Calculated properties

According to r2SCAN, Y4Ni3In16 (space group P4/mmm) has an interband ε2 at 3 eV of 15 and an interband ε2 at 5 eV of 6.7.

At the r2SCAN level, Ba3Pd8Ag (space group R3m) shows an interband ε2 at 3 eV of 12 and an interband ε2 at 5 eV of 6.5.

According to r2SCAN, Pd6PtAg (space group P4/mmm) has an interband ε2 at 3 eV of 10 and an interband ε2 at 5 eV of 4.8.

At the r2SCAN level, ordered Mg0.2Zn0.8 (space group Cmcm) shows an interband ε2 at 0.5 eV of 150, an interband ε2 at 0.75 eV of 134, an interband ε2 at 1 eV of 79, an interband ε2 at 1.25 eV of 59, an interband ε2 at 1.5 eV of 47 and an interband ε2 at 2 eV of 26.

According to r2SCAN, HfTa4B6 (space group Cmmm) has an interband ε2 at 0.5 eV of 61, an interband ε2 at 0.75 eV of 48, an interband ε2 at 1 eV of 36, an interband ε2 at 1.25 eV of 32, an interband ε2 at 1.5 eV of 28 and an interband ε2 at 2 eV of 20.

According to r2SCAN, MgAg2Au8 (space group C2/m) has an interband ε2 at 0.5 eV of 114, an interband ε2 at 0.75 eV of 67, an interband ε2 at 1 eV of 31, an interband ε2 at 1.25 eV of 14, an interband ε2 at 1.5 eV of 7.7 and an interband ε2 at 2 eV of 3.5.

According to r2SCAN+rVV10, LaCrC (space group P4/nmm) has an interband ε2 at 0.5 eV of 29, an interband ε2 at 0.75 eV of 25, an interband ε2 at 1 eV of 22, an interband ε2 at 1.25 eV of 19, an interband ε2 at 1.5 eV of 17 and an interband ε2 at 2 eV of 17.

According to r2SCAN, VMoB3 (space group Cmcm) has an interband ε2 at 0.5 eV of 94, an interband ε2 at 0.75 eV of 69, an interband ε2 at 1 eV of 55, an interband ε2 at 1.25 eV of 39, an interband ε2 at 1.5 eV of 31 and an interband ε2 at 2 eV of 22.

According to r2SCAN+rVV10, La6CBi2N (space group Fm-3m) has an interband ε2 at 0.5 eV of 8.2, an interband ε2 at 0.75 eV of 38, an interband ε2 at 1 eV of 21, an interband ε2 at 1.25 eV of 9.1, an interband ε2 at 1.5 eV of 9.0 and an interband ε2 at 2 eV of 6.4.

According to r2SCAN, Ti4Al2CN (space group P-3m1) has an interband ε2 at 0.5 eV of 33, an interband ε2 at 0.75 eV of 33, an interband ε2 at 1 eV of 27, an interband ε2 at 1.25 eV of 26, an interband ε2 at 1.5 eV of 19 and an interband ε2 at 2 eV of 16.

According to r2SCAN+rVV10, CaFeP (space group P4/nmm) has an interband ε2 at 3 eV of 7.9 and an interband ε2 at 5 eV of 8.7.

At the r2SCAN level, Pd4AuHgAs (space group P4/mmm) shows an interband ε2 at 0.5 eV of 65, an interband ε2 at 0.75 eV of 41, an interband ε2 at 1 eV of 24, an interband ε2 at 1.25 eV of 30, an interband ε2 at 1.5 eV of 33 and an interband ε2 at 2 eV of 20.

According to r2SCAN, BaBiO3 (space group R-3) has an interband ε2 at 0.5 eV of 17, an interband ε2 at 0.75 eV of 8.6, an interband ε2 at 1 eV of 1.7, an interband ε2 at 1.25 eV of 0.52, an interband ε2 at 1.5 eV of 0.23 and an interband ε2 at 2 eV of 0.04.

At the r2SCAN level, SrCrCuAs2 (space group I-4m2) shows an interband ε2 at 0.5 eV of 20, an interband ε2 at 0.75 eV of 19, an interband ε2 at 1 eV of 8.6, an interband ε2 at 1.25 eV of 7.0, an interband ε2 at 1.5 eV of 4.3 and an interband ε2 at 2 eV of 7.7.

According to r2SCAN, Heusler Pd2TiAl (space group Fm-3m) has an interband ε2 at 0.5 eV of 38, an interband ε2 at 0.75 eV of 44, an interband ε2 at 1 eV of 30, an interband ε2 at 1.25 eV of 20, an interband ε2 at 1.5 eV of 21 and an interband ε2 at 2 eV of 14.

According to r2SCAN, Li2CaSi (space group Pmmn) has an interband ε2 at 0.5 eV of 0.30, an interband ε2 at 0.75 eV of 0.63, an interband ε2 at 1 eV of 1.2, an interband ε2 at 1.25 eV of 2.2, an interband ε2 at 1.5 eV of 9.1 and an interband ε2 at 2 eV of 19.